DFT results

Formula  Space group  System  Theory  Remark  Formation energy per atom [eV/atom]
NiIn2AlO6  R3  -  r²SCAN  -  -1.94
hexagonal Bi₂GeN  P6₃/mmc, hexagonal  -  GGA-PBEsol  -  0.55
tetragonal manganese cobalt germanide (Mn₃Co₄Ge)  P4/mmm, tetragonal  -  r²SCAN  -  -0.20
tetragonal intermetallic Hf₄Pd₂AgAu₅  I4mm, tetragonal  I4mm ordering, 10% unlike pairs  GGA-PBEsol  -  -0.67
SrSc2HfO6  R-3  -  HSE  -  -3.51
In3Se3S  R-3m  -  r²SCAN  -  -0.63
MgCd7Te8  I-42m  -  r²SCAN  -  -0.63
trigonal Cd₅PbS₃Se₃  P3m1, trigonal  -  GGA-PBEsol  -  -0.52
AuIn3As2S2  P-4m2  -  BEEF-vdW  -  -0.25
tetragonal intermetallic PtFe₆Ni₇  P4/mmm, tetragonal  -  r²SCAN  doubtful: it includes the strain energy of another functional's geometry  -0.08
LuMn2Si2  I4/mmm  -  SCAN+rVV10  doubtful: it includes the strain energy of another functional's geometry  -0.62
rhombohedral magnesium gallium oxide (MgGa₂O₄)  R3m, rhombohedral  -  optB88-vdW  -  -2.36
NaAg2AlF6  Fm-3m  -  HSE  -  -2.53
tetragonal intermetallic Mg₄Pt₃Al  P4/mmm, tetragonal  -  r²SCAN  -  -0.73
orthorhombic hafnium tantalum nickel silicide (Hf₂TaNiSi₄)  Pmm2, orthorhombic  -  MS2  doubtful: it includes the strain energy of another functional's geometry  -0.25
cubic beryllium cadmium mercury sulfide (Be₆CdHgS₈)  F4̄3m, cubic  -  LDA  -  -0.93